Simulation summary

crystal & space group & system & method & result \\
\hline
ordered PtSe$_{1.2}$Te$_{0.8}$ & P3m1 & P = 2 GPa & optB88-vdW & electronic density of states near the Fermi level (within about 0.4 eV) 0.325 states/eV per atom \\
Ti2WMoS2Se6 & Pmm2 & +1% biaxial strain in the (010) plane & DFT-r2SCAN & electronic density of states near the Fermi level (within about 0.4 eV) 0.491 states/eV per atom \\
Ba$_2$Br$_5$ & Ibam & -2.25% equibiaxial strain in (001) & DFT-r2SCAN & electronic density of states near the Fermi level (within about 0.4 eV) 0.247 states/eV per atom; E(ε) − E(0) 6.284 meV/atom; average of the two in-plane principal stresses (tension taken as positive) -1.410 GPa \\
Sc$_4$Ag$_4$Al$_3$Ga & Imm2 & - & DFT-PBEsol & electronic density of states near the Fermi level (within about 0.4 eV) 0.679 states/eV per atom; isotropic shear modulus μ (Hill approximation) 51.23 GPa; E$_{VRH}$ 129.9 GPa; highest zone-center phonon frequency of the computed cell 308.7 cm⁻¹; Poisson's ratio ν$_H$ in the Hill approximation 0.268; longitudinal sound velocity v$_l$ (polycrystalline) 5.281 km s⁻¹ \\